crystal & space group & case & functional & remark & result \\
\hline
BiGeO$_{5}$Sb & Cm, monoclinic & uniaxially strained by +2.4% along [001], zero transverse strain & r2SCAN & without LO-TO splitting & highest Γ-point phonon frequency 894 1/cm \\
CsNa2As & R3m & - & MS-B86bl & - & V/N 39.2 Å³/atom \\
Bi3S3Se2 & I4/mmm & - & r²SCAN+D3(BJ) & doubtful: this method may have relaxed the cell to another structure than the given one & DOS within ~0.4 eV of E$_{F}$ 0.276 states/eV per atom \\
Ag$_{2}$CuIn & F$\bar{4}$3m, cubic & - & HSEsol & - & DOS within ~0.2 eV of E$_{F}$ 0.224 states/eV per atom; average electron speed at the Fermi level 15.63 10⁵ m/s \\
La2CrMoO8 & C2 & +3% uniaxial strain along [001] & SevenNet-0 (machine-learned potential) & - & V/N 14.0 Å³/atom \\
Al$_{2}$GaP$_{3}$ & P3m1, trigonal & uniaxially strained by -1.6% along [0001] & AM05 & - & V/N 20.2 Å³/atom \\
Ag$_{5}$Ba & F$\bar{4}$3m, cubic & - & HISS & without LO-TO splitting & highest Γ-point phonon frequency 180 1/cm \\
Sc2SeS & R-3m & - & PET-OMat-S (machine-learned potential) & - & V/N 19.2 Å³/atom \\
InSnZn & P4/nmm, tetragonal & - & PET-OMAD-S (machine-learned potential) & - & enthalpy of formation 0.11 eV/atom \\
CaAg2Au3 & R3m & - & TPSS & - & calculated bandgap 0.00 eV \\
AuO$_{2}$Y & R$\bar{3}$m, rhombohedral & - & MACE-MPA-0 (machine-learned potential) & - & V/N 17.1 Å³/atom \\
SSc$_{2}$Te & P6$_{3}$/mmc, hexagonal & - & HSE06 & - & DOS within ~0.2 eV of E$_{F}$ 0.240 states/eV per atom; modulus of rigidity (Hill average) 50.55 GPa; polycrystalline Young's modulus (Hill) 127.5 GPa; elastic tensor component C$_{11}$ 134.4 GPa; elastic tensor component C$_{12}$ 62.96 GPa; elastic tensor component C$_{13}$ 61.34 GPa \\